Computed values

r2SCAN+D4 run on InK2Cl5 (#5) finished: ΔE_f = -1.86 eV atom⁻¹
DFT-r2SCAN run on HgBeS2 (#115) finished: unit-cell parameter a = 3.711 Å, c lattice constant = 5.680 Å, D_calc = 5.810 g cm⁻³, ⟨d_NN⟩ = 2.254 Å, shortest Hg–X distance (X in the first shell) = 2.544 Å, first-shell Hg bond distance (max.) = 2.544 Å